DFT results

formula & space group & system & method & off-center displacement of Zr [Å] \\
\hline
zinc-blende InAs & - & zirconium dopant on an indium site, q = +1 & r2SCAN & 0.00 \\
zinc-blende GeSi & - & zirconium dopant on a silicon site, ordered structure, neutral charge state, off-center Zr & r2SCAN & 0.89 \\
ZnInGaO$_4$ & R3m & zirconium dopant on an indium site, modeled as ordered, charge state q = +1 & r2SCAN & 0.21 \\
4H-SiC & P6$_3$mc & zirconium dopant on a carbon site, 4H crystal, defect of charge +1 and spin 2S = 1, Zr sitting off the k-type C lattice site & r2SCAN & 0.97 \\